First-principles data

According to TM, MgZn2Hg2Te5 (Imm2) has a m_h* (harmonic average over directions) of 0.171 m_0.
At the rev-vdW-DF2 level, Sn2Ge2S3Te (Pm) shows a m_h* (harmonic average over directions) of 0.894 m_0, a G_Hill of 17.37 GPa, an E_VRH of 43.17 GPa, an ω_max(Γ) of the simulation cell of 285.3 1/cm and a Hill-averaged Poisson ratio of 0.242.
At the PBEsol level, RbAlAsH (P3m1) (remark: doubtful) shows a m_h* (harmonic average over directions) of 0.459 m_0.
At the r2SCAN level, Mg2Ge2P3Sb (C2) shows a m_h* (harmonic average over directions) of 0.259 m_0.
At the mBJ level, Pb2HfZrO6 (Imm2) shows a m_h* (harmonic average over directions) of 1.562 m_0.
According to r²SCAN+rVV10, Nb2FePtSn2 (I-42d) has a m_h* (harmonic average over directions) of 1.072 m_0.
According to r2SCAN, YCd2PO6 (R-3) has a m_h* (harmonic average over directions) of 3.268 m_0.
According to mBJ, Pb3CdTe4 (C2/m) has a m_h* (harmonic average over directions) of 0.186 m_0.
At the r2SCAN level, CsNa2P (R-3m) shows a m_h* (harmonic average over directions) of 0.454 m_0.
According to r²SCAN+D3(BJ), In2GaAlP3Sb (Cm) has a m_h* (harmonic average over directions) of 0.184 m_0.
According to GFN1-xTB (tight binding), B7NP6 (I-4m2) has a m_h* (harmonic average over directions) of 0.302 m_0.
At the r2SCAN level, LaGaSe2 (Pm) shows a m_h* (harmonic average over directions) of 0.384 m_0.
At the revTPSS level, PbMgSnS3 (Imm2) (remark: doubtful: the gap is so narrow that the bands may be inverted) shows a m_h* (harmonic average over directions) of 0.341 m_0.
According to rVV10, AsSI (C2/m) (remark: doubtful) has a m_h* (harmonic average over directions) of 0.493 m_0.
At the r2SCAN level, Sn2Zn2S3Se (P3m1) shows a m_h* (harmonic average over directions) of 0.395 m_0.
According to PBEsol, Mg2Cd2BeSe5 (Imm2) has a m_h* (harmonic average over directions) of 0.629 m_0, a G_Hill of 18.54 GPa, an E_VRH of 49.78 GPa, a Hill-averaged Poisson ratio of 0.343 and a polycrystalline longitudinal elastic wave velocity v_l of 4.127 km s⁻¹.
At the mBEEF level, ordered Sr0.8Ba0.2Te (I4/mmm) shows a m_h* (harmonic average over directions) of 0.447 m_0.
At the SOGGA level, Sc2InAl2N5 (R3m) shows a m_h* (harmonic average over directions) of 0.614 m_0.
According to PBEsol, MgZn2CdTeSSe2 (Pm) has a m_h* (harmonic average over directions) of 0.278 m_0, a G_Hill of 19.99 GPa, an E_VRH of 53.45 GPa, an ω_max(Γ) of the simulation cell of 302.1 1/cm, a mixing energy relative to MgZn2CdS2Se2 and MgZn2CdTe2Se2 in the Pm structure of 20.74 meV/atom and a Hill-averaged Poisson ratio of 0.337.
At the r2SCAN level, Ca2Ga2O5 (Fmmm) (remark: doubtful) shows a m_h* (harmonic average over directions) of 1.449 m_0.
According to PBEsol, MgSnF6 (C2/m) (remark: doubtful) has a m_h* (harmonic average over directions) of 3.514 m_0.
According to r2SCAN, ordered In0.6Ga0.4As (Imm2) (remark: doubtful: the gap is so narrow that the bands may be inverted) has a m_h* (harmonic average over directions) of 0.054 m_0.
At the PBEsol+D3(BJ) level, MgCdGe2P4 (I-4) shows a m_h* (harmonic average over directions) of 0.239 m_0.
According to r2SCAN, BaCaPdO4 (P2/m) (remark: doubtful) has a m_h* (harmonic average over directions) of 1.319 m_0.
According to GLLB-SC, K2GeF6 (Fm-3m) (remark: doubtful) has a m_h* (harmonic average over directions) of 4.890 m_0.
At the r2SCAN level, Sc3TaO7 (C2221) shows a m_h* (harmonic average over directions) of 1.934 m_0.
At the MS1 level, Mg6SnO8 (Fm-3m) (remark: doubtful) shows a m_h* (harmonic average over directions) of 1.607 m_0.
At the PBEsol level, Lu2MoO6 (I-42m) (remark: doubtful) shows a m_h* (harmonic average over directions) of 2.079 m_0.
According to SCAN+rVV10, ScY2LuO6 (P3m1) has a m_h* (harmonic average over directions) of 0.978 m_0.
According to mBJ, Y2ScInN4 (Cmmm) has a m_h* (harmonic average over directions) of 0.492 m_0.
At the optB88-vdW level, Sc2BiAsO6 (R3m) shows a m_h* (harmonic average over directions) of 1.835 m_0.
At the r2SCAN level, MgBePb2P2As2 (P1) (remark: doubtful: the gap is so narrow that the bands may be inverted) shows a m_h* (harmonic average over directions) of 0.199 m_0.